formula & symmetry & case & functional & remark & result \\
\hline
hexagonal Ru & P63/mmc & substitutional-interstitial Mn-C pair (Mn on the Ru site), cell with 96 lattice sites, defect–defect distance 4.50 Å, 1 bridging host atom, C 6-fold coordinated to Ru & DFT (r2SCAN) & not checked against measurements; the functionals find different magnetic states & pair binding energy (positive when binding is favorable) 0.029 eV \\
α-cristobalite SiO2(101) with 4.9 Q³ silanols/nm² & - & Co atom (in CoHO2; bonded to O, and to 2 O of the surface) of the adsorbed product of the step O-Co(C5H5)* + H2O2 → O-Co(OOH)* + CpH (earlier: CoCp2 binds at O-H and loses Cp as CpH), at a coverage of 0.61/nm² & HSE06 ΔSCF on r2SCAN+rVV10 geometries & its lab check passed, but had no case like this; its calibration, in a metal, may not carry over; the product may have lower forms; less sure, as electrons probably drifted into a level that the hole pulls down; about the mean of a spin-split line; functionals disagree widely; less sure for a transition metal in a compound & Co 2p3/2 binding energy (referenced to the vacuum level of the adsorbate-free surface, calibrated to one measured line) 788.02 eV \\